We ran DFT-PBEsol on RhCo2Ni (Pmm2, #25) ((001) in-plane biaxial strain of -0.75%) and found that its longest Co–neighbour distance in the first coordination sphere is 2.629 angstrom and its relative change in the (001) interplanar spacing is 0.608 %. When ZrCoSi (Pnma, #62) ((100) in-plane biaxial strain of +3%) is calculated with DFT-r2SCAN, the longest Co–neighbour distance in the first coordination sphere is 2.571 angstrom and the relative change in the (100) interplanar spacing is -1.859 %. When CoNiSi (Pnma, #62) (at 20 gigapascals) is calculated with DFT-r2SCAN, the longest Co–neighbour distance in the first coordination sphere is 2.596 angstrom and the ΔV/V is -6.997 %. When FeCoPtNi (P2/m) (+2% biaxial strain in the (100) plane) is calculated with DFT-PBEsol, the longest Co–neighbour distance in the first coordination sphere is 2.686 angstrom and the relative change in the (100) interplanar spacing is -1.281 %. When ScCoTiSi2 (C2/m) (+3% biaxial strain in the (100) plane) is calculated with DFT-r2SCAN, the longest Co–neighbour distance in the first coordination sphere is 2.352 angstrom and the relative change in the (100) interplanar spacing is -1.919 %. When FeCoPd4Ni5 (Cm, #8) ((001) in-plane biaxial strain of +1.5%) is calculated with DFT-PBEsol, the longest Co–neighbour distance in the first coordination sphere is 2.651 angstrom and the relative change in the (001) interplanar spacing is -1.474 %. When Ti5Co6Ni (Immm, #71) is calculated with DFT-r2SCAN, the longest Co–neighbour distance in the first coordination sphere is 2.914 angstrom. When Ti2Ta2CoAl7 (Imm2) (-1.5% biaxial strain in the (001) plane) is calculated with DFT-PBEsol, the longest Co–neighbour distance in the first coordination sphere is 2.766 angstrom and the relative change in the (001) interplanar spacing is 1.249 %. We ran DFT-PBEsol on Mn5Co6Ge (Immm, #71) and found that its longest Co–neighbour distance in the first coordination sphere is 2.455 angstrom. When HfCoGa2 (Cmcm, #63) ((100) in-plane biaxial strain of +2%) is calculated with DFT-r2SCAN, the longest Co–neighbour distance in the first coordination sphere is 2.849 angstrom and the relative change in the (100) interplanar spacing is -1.863 %. We ran DFT-PBEsol on Hf4Ru3Co (Pmmm, #47) ((001) in-plane biaxial strain of +1%) and found that its longest Co–neighbour distance in the first coordination sphere is 2.785 angstrom and its relative change in the (001) interplanar spacing is -0.968 %. We ran DFT-PBEsol on MnCo4Pt (P2/m, #10) (+1.5% strain applied along the [100] axis) and found that its longest Co–neighbour distance in the first coordination sphere is 2.621 angstrom and its mean ε_trans is -0.390 %. When CoIrPt4Al8 (C2/m, #12) ((010) in-plane biaxial strain of -1.6%) is calculated with DFT-r2SCAN, the longest Co–neighbour distance in the first coordination sphere is 2.938 angstrom and the relative change in the (010) interplanar spacing is 1.189 %. When Ti3Co2NiSi3 (Cm, #8) ((001) in-plane biaxial strain of -0.75%) is calculated with DFT-r2SCAN, the longest Co–neighbour distance in the first coordination sphere is 2.600 angstrom and the relative change in the (001) interplanar spacing is 0.755 %. We ran DFT-r2SCAN on Zr2CoNiSi2 (C2/m, #12) (+1.5% strain applied along the [100] axis) and found that its longest Co–neighbour distance in the first coordination sphere is 2.544 angstrom and its mean ε_trans is -0.313 %. We ran DFT-PBEsol on CoNi4Cu3 (P2/m, #10) ((001) in-plane biaxial strain of -1%) and found that its longest Co–neighbour distance in the first coordination sphere is 2.499 angstrom and its relative change in the (001) interplanar spacing is 0.674 %. When CuCo5 (Cmmm, #65) ((100) in-plane biaxial strain of +2.25%) is calculated with DFT-r2SCAN, the longest Co–neighbour distance in the first coordination sphere is 2.550 angstrom and the relative change in the (100) interplanar spacing is -2.688 %. When Fe8Co3Pt2Ni3 (Amm2) is calculated with DFT-PBEsol, the longest Co–neighbour distance in the first coordination sphere is 2.590 angstrom. When FeCo3Si2 (C2/m, #12) (at 10 gigapascals) is calculated with DFT-PBEsol, the longest Co–neighbour distance in the first coordination sphere is 3.031 angstrom and the ΔV/V is -3.951 %. When MnFe3Co3Pt (Pmm2) is calculated with DFT-r2SCAN, the longest Co–neighbour distance in the first coordination sphere is 3.046 angstrom. When VCoGe (Pnma, #62) ((001) in-plane biaxial strain of -2.4%) is calculated with DFT-r2SCAN, the longest Co–neighbour distance in the first coordination sphere is 2.870 angstrom and the relative change in the (001) interplanar spacing is 2.172 %. When Co6Sn5Al (Cmmm) (+1.2% biaxial strain in the (010) plane) is calculated with DFT-r2SCAN, the longest Co–neighbour distance in the first coordination sphere is 3.217 angstrom and the relative change in the (010) interplanar spacing is -1.460 %. When Fe2CoNi5 (Pmmm, #47) (-2.4% strain applied along the [001] axis) is calculated with DFT-PBEsol, the longest Co–neighbour distance in the first coordination sphere is 2.495 angstrom and the mean ε_trans is 0.928 %. When Co2NiCu3Sn2 (Pm, #6) (+0.5% strain applied along the [001] axis) is calculated with DFT-PBEsol, the longest Co–neighbour distance in the first coordination sphere is 2.827 angstrom and the mean ε_trans is -0.167 %. When Co4Ni (Immm) is calculated with DFT-r2SCAN, the longest Co–neighbour distance in the first coordination sphere is 2.502 angstrom. When CoFe5 (Amm2, #38) (+1.6% strain applied along the [100] axis) is calculated with DFT-PBEsol (remark: doubtful), the longest Co–neighbour distance in the first coordination sphere is 2.450 angstrom and the mean ε_trans is -0.222 %. When VRhCoIr (Pmmm, #47) ((001) in-plane biaxial strain of -0.8%) is calculated with DFT-r2SCAN, the longest Co–neighbour distance in the first coordination sphere is 2.653 angstrom and the relative change in the (001) interplanar spacing is 0.656 %. We ran DFT-PBEsol on CoPt2Ni8 (C2/m) (+0.5% biaxial strain in the (010) plane) and found that its longest Co–neighbour distance in the first coordination sphere is 2.502 angstrom and its relative change in the (010) interplanar spacing is -0.619 %. When CoNiSi2 (Pmn21, #31) is calculated with DFT-r2SCAN, the longest Co–neighbour distance in the first coordination sphere is 2.354 angstrom. We ran DFT-r2SCAN on ScCoZn (Imma, #74) and found that its longest Co–neighbour distance in the first coordination sphere is 2.969 angstrom. We ran DFT-r2SCAN on Ta2Ir5Co (Amm2, #38) ((001) in-plane biaxial strain of -0.5%) and found that its longest Co–neighbour distance in the first coordination sphere is 2.810 angstrom and its relative change in the (001) interplanar spacing is 0.338 %. When NbIrCo2 (Amm2) (-1% uniaxial strain along [010]) is calculated with DFT-r2SCAN, the longest Co–neighbour distance in the first coordination sphere is 2.782 angstrom and the mean ε_trans is 0.263 %.